Computed values

gaseous ZrMe(OMe), name: methoxo(methyl)zirconium; ωB97M-V//ωB97X-D3(BJ); Zr 5s share of the extra electron's orbital in the relaxed anion: 63 %; Zr 4d share of the extra electron's orbital in the relaxed anion: 24 %; share of the extra electron's orbital in the relaxed anion that lies outside the free atoms' occupied shells: 11 %; root-mean-square radius of the extra electron's orbital in the relaxed anion: 2.7 Å
threefold-coordinated Si atom (O_3≡Si•) near the interface of SiO2 on Si(001) (model 2), depth in a-SiO2 = 2.6 Å, relative to interface 1; TASK (remark: one site in one model; its depth differs with its charge; the same calculation in HSE06 missed its lab check); effective correlation energy U (charge 0): 2.07 eV